DFT results

DFT (PBEsol) gives the Σ51 (117)[1-10] symmetric tilt grain boundary in rock-salt MgO (remark: not checked against measurements) a work of separation of 1.11 J/m².
transition-state theory on r2SCAN+rVV10 gives the reaction Si-O + HCl → Si-Cl + H-O of one molecule with one Si-O bond in low-k organosilicate glass (SiCOH) with a 2:3 CH3:Si ratio (Si₂₇C₁₈O₄₅H₅₄ supercell) (one bond chosen for a low TS, 1.63 Å long, coordination 3 O + 1 C at the attacked Si and 2 Si at the leaving O, angle at that O 140°) (remark: not checked against measurements; the glass is a bond-switching model; rough, as the saddle's unstable mode wasn't resolved; no tunnelling or back reaction) a log10 of the prefactor in s⁻¹ (including the zero-point term, 900 °C) of 11.1.
RPBE gives a substitutional Ni impurity at the Ru site (Ni_Ru) in B2 ruthenium monoaluminide (remark: not checked against measurements) a relaxation volume of -2.4 Å³, a slope of the formation energy with tensile biaxial strain in the (001) plane of 31 meV/% and a slope of the formation energy with tensile strain under uniaxial stress along [100] of 11 meV/%.
LAK on r2SCAN geometries predicts that an O atom (bonded to 4 Zn; 3.43 Å from the defect) at an O vacancy holding one H (charge +1; as H on metal; the missing O was bonded to 1 In and 3 Zn; nearest metals Zn at 1.9 Å, In at 2.1 Å, Zn at 2.3 Å, Zn at 2.8 Å and Zn at 3.2 Å) in amorphous In-Zn oxide (In:Zn = 1:3) (remark: such values missed their lab check; a learned potential made the glass) has a quadrupole coupling C_Q of ¹⁷O of -1.69 MHz.
r2SCAN meta-GGA predicts that S on the Ti site at the (113) twin boundary in C54 TiSi₂ (one solute per 0.72 nm² of boundary, lattice parameters ordered a < b < c) (remark: not checked against measurements; the fracture surfaces are metastable) has a Rice-Wang change in the work of separation per solute atom (negative if embrittling) (solute at its most stable site on either fracture surface) of -2.55 eV, a change in the work of separation per area (solute at its most stable site on either fracture surface) of -0.57 J/m² and a free-surface segregation energy from a substitutional site in bulk TiSi2 (negative if bound) (solute at its most stable site on either fracture surface) of -4.84 eV.
rev-vdW-DF2//r2SCAN+rVV10 predicts that the etch step F2(g) → 2 F (near the surface, with no covalent bond to it), with none of the surface's bonds parted (the first reaction of F2 near the Si-N back bond of (*N)2SiF2; once the site has reacted with 1 HF; the site also has a dative bond to *NH2) on beta-Si₃N₄ (0001) surface bearing 6.0 NH₂ and 6.0 NH per nm² (1.50 nm² slab cell) (remark: not checked against measurements; its electronic state is in doubt) has a reaction energy (from the separated reactants to the product) of -1.60 eV.
RPBE on rescaled r2SCAN geometries predicts that a free-standing [010] nanowire (d = 1.03 nm) of orthorhombic platinum monosilicide (space group Pnma) (Pt₁₀Si₁₀ per period, 20 atoms in total) (remark: not checked against measurements) has an excess energy over the bulk crystal (0 K) of 0.510 eV/atom and an excess energy per nominal surface area (0 K) of 1.37 J/m².
r2SCAN meta-GGA gives an In atom (bonded to 5 O; 2.96 Å from the defect) at an O vacancy holding one H (charge +1; as H on metal; the missing O was bonded to 3 In; nearest metals In at 2.1 Å, In at 2.2 Å, In at 2.4 Å, In at 3.1 Å and In at 3.2 Å) in amorphous oxide with a metal composition of In:Ga:Zn = 4:2:3 (remark: not checked against measurements; a learned potential made the glass; without the cell's charged background, about 0.2 eV higher per unit of positive charge; with the core hole its sign may differ) an initial-state In 1s binding-energy shift (relative to its element's mean in the defect-free film) of -0.19 eV and an initial-state In 1s binding-energy shift (relative to the same atom without the defect) of 0.14 eV.